First-principles data

r²SCAN molecular dynamics predicts that the recoil ejection of SiF2(NH2)(NH3) from the surface of reconstructed amorphous Si3N4 with NH2 and NH, plus 6.9 HF per nm² (kick along the outward normal to the group fragment of 1 Si, 2 F, 2 N and 5 H as a whole, which has 1 Si-N bond to the surface and whose Si lies 1.24 Å below the highest atom, 1.16 nm² cell at 0 K) (remark: not checked against measurements; a learned potential made the glass) has an estimated residual outward kinetic energy of SiF2(NH2)2 after escape, for a recoil energy of 8.419 eV of 0.24 eV.